r²SCAN+rVV10 predicts that indium-doped Al0.67Sc0.33N, hexagonal BN-like polymorph with planarity enforced, 4.17% cation-site doping (unstressed, disorder represented by a single Al30Sc16In2N48 quasirandom cell) (remark: not checked against measurements) has an energy difference from the wurtzite phase, E − E_wurtzite of 89.9 meV per formula unit.

LDA gives rock-salt Al0.83Sc0.17N doped with 16.7 at.% Y (cation basis) (unstressed, disorder represented by a single Al32Sc8Y8N48 quasirandom cell) (remark: the same calculation in r2SCAN+rVV10 missed its lab check) an energy difference from the wurtzite phase, E − E_wurtzite of 111.6 meV per formula unit.

HSE06 on r²SCAN+rVV10 geometries predicts that ZB AlN containing 16.7% antimony (cation basis) (unstressed, disorder represented by a single Al40Sb8N48 quasirandom cell) (remark: not checked against measurements) has an energy difference from the wurtzite phase, E − E_wurtzite of 22.2 meV per formula unit.

r²SCAN predicts that rock salt AlN with La on 8.33% of the cation sites (stress-free, one quasi-random Al44La4N48 cell) (remark: the same calculation in r2SCAN+rVV10 missed its lab check) has an energy difference from the wurtzite phase, E − E_wurtzite of 471.4 meV per formula unit.

GGA-PBEsol gives gallium-doped AlN, hexagonal BN-like polymorph with planarity enforced, 66.7% cation-site doping (unstressed, disorder represented by a single Ga32Al16N48 quasirandom cell) (remark: not checked against measurements) an energy difference from the wurtzite phase, E − E_wurtzite of 405.8 meV per formula unit.

LDA predicts that zinc blende Al0.67Sc0.33N with Gd on 16.7% of the cation sites (stress-free, one quasi-random Al24Sc16Gd8N48 cell) (remark: not checked against measurements) has an energy difference from the wurtzite phase, E − E_wurtzite of 145.3 meV per formula unit.

r²SCAN predicts that cubic NaCl-structured AlN with anion-site O (6.25% of anion sites) compensated by cation-site vacancies (2.08% of cation sites) (fully relaxed Al47N45O3 supercell) (remark: the same calculation in r2SCAN+rVV10 missed its lab check) has an energy difference from the wurtzite phase, E − E_wurtzite of 330.5 meV per formula unit.

r²SCAN+rVV10 gives layered hexagonal (held flat) GaN with Sc on 8.33% of the cation sites (stress-free, one quasi-random Ga44Sc4N48 cell) (remark: not checked against measurements) an energy difference from the wurtzite phase, E − E_wurtzite of 410.6 meV per formula unit.

r²SCAN+rVV10 gives rock-salt ZnO doped with 50 at.% Ca (cation basis) (unstressed, disorder represented by a single Zn24Ca24O48 quasirandom cell) (remark: this method missed its lab check) an energy difference from the wurtzite phase, E − E_wurtzite of -65.6 meV per formula unit.

LDA predicts that rock-salt AlN doped with 4.17 at.% Sc (cation basis) (unstressed, disorder represented by a single Al46Sc2N48 quasirandom cell) (remark: the same calculation in r2SCAN+rVV10 missed its lab check) has an energy difference from the wurtzite phase, E − E_wurtzite of 170.3 meV per formula unit.

HSE06 on r²SCAN+rVV10 geometries gives Ca/Si co-doped zinc-blende GaN (4.17% Ca and 4.17% Si, as fractions of cation sites) (unstressed, disorder represented by a single Ga44Ca2Si2N48 quasirandom cell) (remark: not checked against measurements) an energy difference from the wurtzite phase, E − E_wurtzite of 33.5 meV per formula unit.

HSE06 on r²SCAN+rVV10 geometries predicts that Mg/V co-doped zinc-blende AlN (4.17% Mg and 2.08% V, as fractions of cation sites) (unstressed, disorder represented by a single Al45Mg2VN48 quasirandom cell) (remark: not checked against measurements) has an energy difference from the wurtzite phase, E − E_wurtzite of 63.7 meV per formula unit.

r²SCAN predicts that layered hexagonal GaN (constrained planar) with 41.7% of the cations replaced by Sc in complete columns along the c axis (fully relaxed Ga28Sc20N48 supercell) (remark: not checked against measurements) has an energy difference from the wurtzite phase, E − E_wurtzite of 158.3 meV per formula unit.

r²SCAN+rVV10 predicts that GaN in the flat-layer P6_3/mmc-type hexagonal structure (planarity imposed), with Ca on 4.17% and Nb on 2.08% of cation sites (unstressed, disorder represented by a single Ga45Ca2NbN48 quasirandom cell) (remark: not checked against measurements) has an energy difference from the wurtzite phase, E − E_wurtzite of 424.0 meV per formula unit.

r²SCAN+rVV10 predicts that ZB Al0.75Sc0.25N containing 8.33% gallium (cation basis) (unstressed, disorder represented by a single Al32Sc12Ga4N48 quasirandom cell) (remark: not checked against measurements) has an energy difference from the wurtzite phase, E − E_wurtzite of 93.9 meV per formula unit.

r²SCAN+rVV10 predicts that h-BN-like bulk AlN (layers kept flat) with 4.17% cation-site Ca and 4.17% anion-site O substitution (unstressed, disorder represented by a single Al46Ca2N46O2 quasirandom cell) (remark: not checked against measurements) has an energy difference from the wurtzite phase, E − E_wurtzite of 212.2 meV per formula unit.